- NbCrN₂ [P4/mmm, tetragonal], under uniaxial strain of -3% in the [100] direction: r2SCAN magnetic moment per atom 0.63 μB per atom
- Fe₃PbSn [R3̄m, rhombohedral], +1.8% [0001]/[11̄00] shear strain: PBE magnetic moment per atom 1.28 μB per atom
- FePtPdNi [Pmmm], +2% uniaxial strain along [010]: WC magnetic moment per atom 1.15 μB per atom
- La2TiGaO6 [R-3]: PBEsol magnetic moment per atom 0.10 μB per atom
- MnFe2Ni3 [C2/m], -0.5% biaxial strain in the (100) plane: r2SCAN magnetic moment per atom 1.82 μB per atom
- Co₂Cu₂Al [Imm2, orthorhombic]: WC magnetic moment per atom 0.51 μB per atom
- Mn₂Ge₂Se₂TeS [Pm, monoclinic]: r2SCAN (remark: not the ground state) magnetic moment per atom 1.25 μB per atom
- Mn2AuSi [P4/mmm]: PBEsol magnetic moment per atom 0.00 μB per atom